With r2SCAN+rVV10, we obtain for Sr2SiSe4 (space group P21/c) an elongation of the equilibrium shape of 1.1, a flatness of the equilibrium shape of 1.13, a share of the equilibrium shape on its main form of face of 36 %, a mean surface energy of the equilibrium shape of 0.43 J/m², a formation energy of a 5 nm particle of -1.516 eV per atom and a sphericity of the equilibrium shape of 0.886.
With r²SCAN, we obtain for a Hf4N3(10-14) slab (space group R-3m) a surface energy of 2.26 J/m².
Calculations on Rb2InGe4As7 (space group Cm) with r²SCAN yield a density of 4.58 g/cm³ and a cohesive energy of 3.13 eV/atom.
With the study of a defect (r2SCAN+rVV10, against HSE06's band edges), we obtain for a sulfur interstitial defect in Cd2Sn2SbAs3 (space group C2) a defect's formation energy in mid-gap, under the growth that favours it of 2.07 eV and an interstitial's formation energy in mid-gap, from its element of 0.69 eV.
Calculations on Sr24Hf3TcO32 (space group Pm-3m) with r²SCAN (remark: the magnetic order is undecided) yield a net moment of 0.05 μB per atom.
With r2SCAN+rVV10, against HSE06's band edges, we obtain for Cu on Hg's site in MgHgTe2 (space group R3m) a defect's acceptor level, above the valence-band top of 0.15 eV and a defect's deepest level, from the nearer band edge of 0.15 eV.
With r²SCAN, we obtain for LaAl2Si2 (space group P-3m1) an energy of the cheapest swap of two unlike atoms of 1.44 eV.
Calculations on the (111) surface of Nb3Mo (space group Fm-3m) with r²SCAN yield a work function of 3.79 eV.
Calculations on Gd2HfO5 (space group Cmcm) with HSE06 yield a largest atomic moment of 6.84 μB, a magnetisation of 0.00 T and a lead of parallel spins over the best other order of -2 meV per magnetic atom.
Calculations on Sr8P5F (space group P1) with r2SCAN+rVV10 yield a bulk modulus of 35 GPa.
Calculations on a Gd3GaO6(110) slab (space group Cmc21) with RPBE yield an adsorption energy of H by RPBE of 0.93 eV.
Calculations on BaIn2Te4 (space group Cccm) with the study of doping limits (r2SCAN+rVV10, against HSE06's band edges) yield a n-type doping limit below the conduction-band bottom of -0.40 eV and a p-type doping limit above the valence-band top of 0.32 eV.
Calculations on Sc2WC2 (space group C2/c) with r²SCAN yield a volume of 14.0 Å³ per atom.
Calculations on Sr5Ge2N6 (space group C2/c) with r2SCAN+rVV10 yield a shear modulus of 37 GPa and a Young's modulus of 97 GPa.
Calculations on CaPdF4 (space group I4/mcm) with r2SCAN+rVV10 yield a net moment of 0.00 μB per atom.
With r2SCAN, against HSE06's band edges, we obtain for a gold substitutional on silicon in wurtzite carborundum a defect's donor level, below the conduction-band bottom of 2.44 eV, a defect's acceptor level, above the valence-band top of 1.70 eV and a defect's deepest level, from the nearer band edge of 1.46 eV.
Calculations on Ge(TeO3)2 (space group P21/c) with r2SCAN+rVV10 yield a net moment of 0.00 μB per atom.
Calculations on argutite (germanium(IV) oxide) with r2SCAN+U yield an energy of formation of -1.92 eV per atom. When GeO2 (P42/mnm) is measured, the formation enthalpy is -580 kJ/mol, or -2 eV/atom (tetragonal, 298 K).
Calculations on RbGaSn3 (space group I4mm) with r2SCAN+rVV10 yield a density of 5.78 g/cm³, an energy above competing phases of 70 meV/atom, a cohesive energy of 3.02 eV/atom and a states at Fermi level of 0.32 per eV per atom.
With an optimally tuned hybrid (PBE-based), we obtain for chalcopyrite ZnSnP2 (space group I-42d) a tuned share of exact exchange at short range of 21.5 % and a spread of the Wannier function that it's tuned on of 3.03 Å².
Calculations on a LiZn12(101) slab (space group I4/mmm) with RPBE yield an adsorption energy of whole H2O in RPBE of -0.54 eV.
With r²SCAN, we obtain for interstitial He in CuAg (space group P4/nmm) (remark: sensitive to the k-mesh) a binding energy of one added He atom of -2.83 eV.
With r2SCAN+rVV10, we obtain for Rb4OBr2 (space group I4/mmm) a density of 3.47 g/cm³, an energy above competing phases of 17 meV/atom and a cohesive energy of 2.92 eV/atom.
Calculations on Ca2Ga3Si (space group Pmm2) with r2SCAN+rVV10 yield a bulk modulus of 60 GPa.
Calculations on a phosphorus interstitial defect in La3Ni2Cu3 (space group Cmcm) with r²SCAN (remark: with one Cu atom pushed out of its site) yield a volume that one added P atom takes up of 9.4 Å³.
Calculations on the (001) surface of Pd7Se4 (space group P21212) with RPBE yield an adsorption energy of H by RPBE of -0.06 eV, an adsorption energy of OOH by RPBE of 4.255 eV and an adsorption energy of H less that of OOH by RPBE of -4.31 eV.
With r²SCAN, we obtain for lanthanum trialuminide (LaAl3) (space group Pm-3m) a shear modulus of 52 GPa and a Young's modulus of 124 GPa.
With the study of doping limits (r2SCAN, against HSE06's band edges), we obtain for ordered Cd0.8Zn0.2O (space group R3m) a n-type doping limit below the conduction-band bottom of -2.12 eV, a p-type doping limit above the valence-band top of 0.78 eV and a lower doping limit of -2.12 eV.
With PBEsol, we obtain for Sc4C3 (space group I-43d) a density of 3.95 g/cm³ and an energy above competing phases of -32 meV/atom.
Calculations on a CaFe2O4-type BaGd2O4(001) slab with r²SCAN yield an adsorption energy of NH3 on a metal or metalloid ion of -0.86 eV.
With HSE06, we obtain for HfGe15Te8Se8 (space group P1) a theoretical band gap of 0.91 eV.
With r²SCAN, we obtain for Zr4CoCu (space group I422) a density of 7.24 g/cm³, an energy above competing phases of 49 meV/atom, a cohesive energy of 5.35 eV/atom and a states at Fermi level of 0.97 per eV per atom.